Calculated properties

| compound | symmetry | case | functional | electron v_avg from x = 0 to 50 nm under an applied field of 20 kV/cm [10⁷ cm/s] | electron drift mobility in the field direction from Monte Carlo simulation [cm²/(V s)] |
|---|---|---|---|---|---|
| InGaP2 | Pmn21 | bands: hse06, direction: fastest, kelvin: 300, field: 20, length: 50 | ensemble Monte Carlo (on r2SCAN's valleys corrected by HSE06) | 1.20 | 1400 |
| silicon(IV) sulfide (SiS2) | P42/nmc | bands: hse06, direction: fastest, kelvin: 300, field: 20, length: 50 | ensemble Monte Carlo (on r2SCAN's valleys corrected by HSE06) | 0.44 | 280 |